First-principles data

When Na2WO4 (Fd-3m, no. 227) (temperature: 600, carriers: electrons, doping: 19) is calculated with r2SCAN+U, the mobility of electrons at 600 K by AMSET along the second-best axis is 0.0 cm²/(V s), the share of polar phonons in the pure crystal's scattering of electrons at 600 K is 77 %, the rate at which polar phonons scatter electrons in the pure crystal at 600 K is 145.4 per ps, the mobility with 10¹⁹ electrons per cm³ at 600 K by AMSET is 0.0 cm²/(V s), the conductivity with 10¹⁹ electrons per cm³ at 600 K by AMSET is 0.00 S/cm and the peak power factor with electrons at 600 K by AMSET along the best axis is 1.0 μW/(cm K²).
We ran DFT-r2SCAN on ottemannite Sn2S3 (Pnma, no. 62) (temperature: 600, carriers: electrons, doping: 19) and found that its mobility of electrons at 600 K by AMSET along the second-best axis is 13 cm²/(V s), its share of polar phonons in the pure crystal's scattering of electrons at 600 K is 92 %, its rate at which polar phonons scatter electrons in the pure crystal at 600 K is 222.5 per ps, its mobility with 10¹⁹ electrons per cm³ at 600 K by AMSET is 11 cm²/(V s), its conductivity with 10¹⁹ electrons per cm³ at 600 K by AMSET is 18 S/cm and its peak power factor with electrons at 600 K by AMSET along the best axis is 20.6 μW/(cm K²).